DFT results

1. a-InGaZnO4 at a low density of 5.53 g/cm³, O atom (bonded to 2 In and 1 Zn; 3.43 Å from the defect) at an O vacancy (charge 0; the missing O was bonded to 1 In, 2 Ga and 1 Zn; nearest metals Zn at 1.5 Å, Ga at 1.7 Å, Ga at 2.3 Å, In at 2.4 Å and Ga at 3.7 Å): DFT-r2SCAN (remark: not checked against measurements; a learned potential made the glass; with the core hole its sign may differ) initial-state ΔBE(O 1s) vs. the O mean in the defect-free film -0.34 eV, initial-state chemical shift of the O 1s XPS binding energy from the same atom's defect-free value 0.16 eV
2. amorphous Ga-Zn oxide (Ga:Zn = 2:1), O atom (bonded to 1 Ga and 2 Zn; 3.39 Å from the defect) at an O vacancy holding two H (charge 0; as two H on metals; the missing O was bonded to 3 Ga; nearest metals Ga at 1.6 Å, Ga at 2.2 Å, Ga at 3.1 Å, Zn at 3.2 Å and Ga at 3.3 Å): DFT-r2SCAN (remark: not checked against measurements; a learned potential made the glass; with the core hole its sign may differ) initial-state ΔBE(O 1s) vs. the O mean in the defect-free film -0.25 eV, initial-state chemical shift of the O 1s XPS binding energy from the same atom's defect-free value 0.36 eV
3. amorphous multicomponent oxide with In, Ga and Zn cations in a mole ratio of 2:1:1, O atom (bonded to 4 In; 3.21 Å from the defect) at interstitial H (charge -1; as H on metal; nearest metals Ga at 1.5 Å, In at 2.3 Å, In at 2.9 Å, In at 3.1 Å and In at 3.3 Å): DFT-r2SCAN (remark: not checked against measurements; a learned potential made the glass; usually not the lowest form at this charge; includes a lasting rearrangement of the glass; without the cell's charged background, about 0.2 eV higher per unit of positive charge; with the core hole its sign may differ) initial-state ΔBE(O 1s) vs. the O mean in the defect-free film -0.10 eV, initial-state chemical shift of the O 1s XPS binding energy from the same atom's defect-free value 0.13 eV
4. amorphous multicomponent oxide with In, Ga and Zn cations in a mole ratio of 1:3:2, O atom (bonded to 2 In, 1 Ga and 1 Zn; 2.54 Å from the defect) at interstitial H (charge +1; as a hydroxyl; nearest metals Ga at 2.5 Å, Zn at 2.6 Å, Zn at 2.6 Å, Zn at 2.7 Å and Zn at 2.7 Å): DFT-r2SCAN (remark: not checked against measurements; a learned potential made the glass; without the cell's charged background, about 0.2 eV higher per unit of positive charge; with the core hole its sign may differ) initial-state ΔBE(O 1s) vs. the O mean in the defect-free film 0.53 eV, initial-state chemical shift of the O 1s XPS binding energy from the same atom's defect-free value 0.06 eV
5. amorphous multicomponent oxide with In, Ga and Zn cations in a mole ratio of 3:1:2, O atom (bonded to 1 In and 2 Ga; 2.77 Å from the defect) at an O vacancy holding two H (charge +2; as one H on metal and a hydroxyl; the missing O was bonded to 2 In, 1 Ga and 1 Zn; nearest metals In at 2.0 Å, In at 2.2 Å, Ga at 2.2 Å, Zn at 2.9 Å and Ga at 3.4 Å): DFT-r2SCAN (remark: not checked against measurements; a learned potential made the glass; without the cell's charged background, about 0.2 eV higher per unit of positive charge; with the core hole its sign may differ) initial-state ΔBE(O 1s) vs. the O mean in the defect-free film 0.34 eV, initial-state chemical shift of the O 1s XPS binding energy from the same atom's defect-free value 0.29 eV
6. amorphous Ga2O3, O atom (of a hydroxyl; neighbours Ga at 1.92 Å (which has 4 O), Ga at 2.06 Å (5 O); H at 0.981 Å; 0.98 Å from the defect) at interstitial H (charge -1; as a hydroxyl; nearest metals Ga at 2.4 Å, Ga at 2.5 Å, Ga at 2.5 Å, Ga at 2.6 Å and Ga at 2.9 Å): DFT-r2SCAN (remark: not checked against measurements; a learned potential made the glass; metals trap two of the electrons, and in HSE06 such forms are almost never as stable as charge +1; without the cell's charged background, about 0.2 eV higher per unit of positive charge; with the core hole its sign may differ) initial-state ΔBE(O 1s) vs. the O mean in the defect-free film 0.75 eV, initial-state chemical shift of the O 1s XPS binding energy from the same atom's defect-free value 0.43 eV
7. amorphous In-Ga-Zn oxide (In:Ga:Zn = 10:1:1), O atom (bonded to 3 In and 1 Zn; 3.34 Å from the defect) at an O vacancy (charge 0; the missing O was bonded to 4 In; nearest metals In at 1.9 Å, In at 2.1 Å, In at 2.3 Å, In at 2.3 Å and In at 3.4 Å): DFT-r2SCAN (remark: not checked against measurements; a learned potential made the glass; with the core hole its sign may differ) initial-state ΔBE(O 1s) vs. the O mean in the defect-free film 0.08 eV, initial-state chemical shift of the O 1s XPS binding energy from the same atom's defect-free value -0.03 eV
8. In-Ga-O in the amorphous phase (In:Ga at. ratio 3:1), O atom (bonded to 3 In and 1 Ga; 3.25 Å from the defect) at interstitial H (charge +1; as a hydroxyl; nearest metals In at 2.4 Å, Ga at 2.6 Å, In at 2.7 Å, In at 2.9 Å and Ga at 3.2 Å): DFT-r2SCAN (remark: not checked against measurements; a learned potential made the glass; without the cell's charged background, about 0.2 eV higher per unit of positive charge; with the core hole its sign may differ) initial-state ΔBE(O 1s) vs. the O mean in the defect-free film 0.42 eV, initial-state chemical shift of the O 1s XPS binding energy from the same atom's defect-free value 0.12 eV
9. In-Zn-O in the amorphous phase (In:Zn at. ratio 1:3), O atom (bonded to 3 Zn; 2.91 Å from the defect) at an O vacancy holding one H (charge -1; as H on metal; the missing O was bonded to 4 Zn; nearest metals Zn at 1.3 Å, Zn at 1.7 Å, Zn at 1.7 Å, Zn at 2.8 Å and In at 3.3 Å): DFT-r2SCAN (remark: not checked against measurements; a learned potential made the glass; it may ionize in a larger cell; metals trap two of the electrons, and in HSE06 such forms are almost never as stable as charge +1; includes a lasting rearrangement of the glass; without the cell's charged background, about 0.2 eV higher per unit of positive charge; with the core hole its sign may differ) initial-state ΔBE(O 1s) vs. the O mean in the defect-free film -0.68 eV, initial-state chemical shift of the O 1s XPS binding energy from the same atom's defect-free value -0.18 eV
10. In-Zn-O in the amorphous phase (In:Zn at. ratio 2:1), O atom (bonded to 3 In and 1 Zn; 3.75 Å from the defect) at interstitial H (charge -1; as H on metal; nearest metals In at 1.8 Å, In at 1.9 Å, Zn at 2.9 Å, In at 3.0 Å and Zn at 3.4 Å): DFT-r2SCAN (remark: not checked against measurements; a learned potential made the glass; usually not the lowest form at this charge; without the cell's charged background, about 0.2 eV higher per unit of positive charge; with the core hole its sign may differ) initial-state ΔBE(O 1s) vs. the O mean in the defect-free film -0.11 eV, initial-state chemical shift of the O 1s XPS binding energy from the same atom's defect-free value 0.09 eV
11. In-Zn-O in the amorphous phase (In:Zn at. ratio 1:1), O atom (bonded to 3 In; 3.77 Å from the defect) at an O vacancy (charge 0; the missing O was bonded to 2 In and 1 Zn; nearest metals Zn at 1.7 Å, In at 1.7 Å, In at 2.1 Å, In at 3.2 Å and In at 3.4 Å): DFT-r2SCAN (remark: not checked against measurements; a learned potential made the glass; with the core hole its sign may differ) initial-state ΔBE(O 1s) vs. the O mean in the defect-free film -0.26 eV, initial-state chemical shift of the O 1s XPS binding energy from the same atom's defect-free value -0.08 eV
12. amorphous In-Ga-Zn oxide (In:Ga:Zn = 5:1:3), O atom (bonded to 3 In; 3.00 Å from the defect) (the lower in shift of 2 such) at an O vacancy (charge 0; the missing O was bonded to 3 In and 1 Zn; nearest metals Zn at 1.6 Å, In at 2.0 Å, In at 2.2 Å, In at 2.4 Å and In at 3.6 Å): DFT-r2SCAN (remark: not checked against measurements; a learned potential made the glass; it may ionize in a larger cell; with the core hole its sign may differ) initial-state ΔBE(O 1s) vs. the O mean in the defect-free film -0.88 eV, initial-state chemical shift of the O 1s XPS binding energy from the same atom's defect-free value 0.01 eV
13. amorphous multicomponent oxide with In, Ga and Zn cations in a mole ratio of 4:2:3, O atom (bonded to 2 In and 1 Zn; 2.97 Å from the defect) at an O vacancy (charge 0; the missing O was bonded to 1 In, 1 Ga and 1 Zn; nearest metals Ga at 1.5 Å, Zn at 1.6 Å, In at 2.1 Å, In at 3.2 Å and In at 3.4 Å): DFT-r2SCAN (remark: not checked against measurements; a learned potential made the glass; with the core hole its sign may differ) initial-state ΔBE(O 1s) vs. the O mean in the defect-free film 0.28 eV, initial-state chemical shift of the O 1s XPS binding energy from the same atom's defect-free value 0.20 eV
14. amorphous In-Ga-Zn oxide (In:Ga:Zn = 1:3:6), O atom (bonded to 1 Ga and 2 Zn; 3.21 Å from the defect) at an O vacancy holding one H (charge +1; as H on metal; the missing O was bonded to 1 In and 2 Zn; nearest metals Zn at 1.9 Å, In at 2.1 Å, Zn at 2.4 Å, Zn at 3.0 Å and Zn at 3.0 Å): DFT-r2SCAN (remark: not checked against measurements; a learned potential made the glass; without the cell's charged background, about 0.2 eV higher per unit of positive charge; with the core hole its sign may differ) initial-state ΔBE(O 1s) vs. the O mean in the defect-free film -0.09 eV, initial-state chemical shift of the O 1s XPS binding energy from the same atom's defect-free value 0.16 eV
15. amorphous multicomponent oxide with In, Ga and Zn cations in a mole ratio of 5:1:6, O atom (bonded to 4 Zn; 3.30 Å from the defect) at an O vacancy holding one H (charge -1; as H on metal; the missing O was bonded to 1 In, 1 Ga and 1 Zn; nearest metals Ga at 1.8 Å, Zn at 2.1 Å, In at 2.7 Å, In at 3.0 Å and Zn at 3.0 Å): DFT-r2SCAN (remark: not checked against measurements; a learned potential made the glass; it may ionize in a larger cell; metals trap two of the electrons, and in HSE06 such forms are almost never as stable as charge +1; includes a lasting rearrangement of the glass; without the cell's charged background, about 0.2 eV higher per unit of positive charge; with the core hole its sign may differ) initial-state ΔBE(O 1s) vs. the O mean in the defect-free film 0.22 eV, initial-state chemical shift of the O 1s XPS binding energy from the same atom's defect-free value -0.01 eV
16. amorphous In2O3, O atom (bonded to 4 In; 3.94 Å from the defect) at an O vacancy (charge +2; the missing O was bonded to 4 In; nearest metals In at 2.1 Å, In at 2.2 Å, In at 2.9 Å, In at 3.0 Å and In at 3.9 Å): DFT-r2SCAN (remark: not checked against measurements; a learned potential made the glass; without the cell's charged background, about 0.2 eV higher per unit of positive charge; with the core hole its sign may differ) initial-state ΔBE(O 1s) vs. the O mean in the defect-free film 0.10 eV, initial-state chemical shift of the O 1s XPS binding energy from the same atom's defect-free value 0.14 eV
17. amorphous multicomponent oxide with In, Ga and Zn cations in a mole ratio of 1:1:2, O atom (bonded to 1 In, 1 Ga and 1 Zn; 1.85 Å from the defect) at interstitial H (charge -1; as a hydroxyl; nearest metals Ga at 2.4 Å, In at 2.7 Å, In at 2.8 Å, Zn at 3.0 Å and In at 3.0 Å): DFT-r2SCAN (remark: not checked against measurements; a learned potential made the glass; it may ionize in a larger cell; metals trap two of the electrons, and in HSE06 such forms are almost never as stable as charge +1; includes a lasting rearrangement of the glass; without the cell's charged background, about 0.2 eV higher per unit of positive charge; with the core hole its sign may differ) initial-state ΔBE(O 1s) vs. the O mean in the defect-free film 0.03 eV, initial-state chemical shift of the O 1s XPS binding energy from the same atom's defect-free value 0.24 eV
18. amorphous In-Ga-Zn oxide (In:Ga:Zn = 1:2:1), O atom (bonded to 1 In, 1 Ga and 1 Zn; 2.85 Å from the defect) at an O vacancy holding two H (charge +2; as one H on metal and a hydroxyl; the missing O was bonded to 1 In, 2 Ga and 1 Zn; nearest metals Ga at 1.7 Å, Ga at 2.2 Å, In at 2.4 Å, Zn at 2.5 Å and Zn at 3.6 Å): DFT-r2SCAN (remark: not checked against measurements; a learned potential made the glass; without the cell's charged background, about 0.2 eV higher per unit of positive charge; with the core hole its sign may differ) initial-state ΔBE(O 1s) vs. the O mean in the defect-free film -0.27 eV, initial-state chemical shift of the O 1s XPS binding energy from the same atom's defect-free value -0.05 eV
19. In-Ga-O in the amorphous phase (In:Ga at. ratio 2:1), O atom (bonded to 1 In and 2 Ga; 2.69 Å from the defect) at interstitial H (charge -1; as a hydroxyl; nearest metals Ga at 2.4 Å, In at 2.5 Å, Ga at 2.6 Å, In at 2.6 Å and In at 2.7 Å): DFT-r2SCAN (remark: not checked against measurements; a learned potential made the glass; metals trap two of the electrons, and in HSE06 such forms are almost never as stable as charge +1; without the cell's charged background, about 0.2 eV higher per unit of positive charge; with the core hole its sign may differ) initial-state ΔBE(O 1s) vs. the O mean in the defect-free film -0.43 eV, initial-state chemical shift of the O 1s XPS binding energy from the same atom's defect-free value -0.27 eV
20. amorphous multicomponent oxide with In, Ga and Zn cations in a mole ratio of 1:1:4, O atom (bonded to 1 In, 1 Ga and 1 Zn; 3.40 Å from the defect) at an O vacancy (charge +2; the missing O was bonded to 2 Ga and 1 Zn; nearest metals Zn at 2.6 Å, Ga at 3.0 Å, Zn at 3.1 Å, Ga at 3.1 Å and In at 3.1 Å): DFT-r2SCAN (remark: not checked against measurements; a learned potential made the glass; includes a lasting rearrangement of the glass; without the cell's charged background, about 0.2 eV higher per unit of positive charge; with the core hole its sign may differ) initial-state ΔBE(O 1s) vs. the O mean in the defect-free film -0.08 eV, initial-state chemical shift of the O 1s XPS binding energy from the same atom's defect-free value 0.13 eV
21. In-Zn-O in the amorphous phase (In:Zn at. ratio 5:1), O atom (neighbours In at 2.01 Å (which has 5 O), In at 2.08 Å (5 O), In at 2.09 Å (6 O)), pristine, quenched model 1: DFT-r2SCAN (remark: not checked against measurements; a learned potential made the glass) initial-state ΔBE(O 1s) vs. the O mean in the defect-free film 0.16 eV
22. Ga-Zn-O in the amorphous phase (Ga:Zn at. ratio 5:1), O atom (bonded to 3 Ga; 2.98 Å from the defect) at an O vacancy holding one H (charge -1; as H on metal; the missing O was bonded to 3 Ga; nearest metals Ga at 1.6 Å, Ga at 1.8 Å, Ga at 2.1 Å, Ga at 3.4 Å and Ga at 3.4 Å): DFT-r2SCAN (remark: not checked against measurements; a learned potential made the glass; metals trap two of the electrons, and in HSE06 such forms are almost never as stable as charge +1; without the cell's charged background, about 0.2 eV higher per unit of positive charge; with the core hole its sign may differ) initial-state ΔBE(O 1s) vs. the O mean in the defect-free film -0.08 eV, initial-state chemical shift of the O 1s XPS binding energy from the same atom's defect-free value 0.07 eV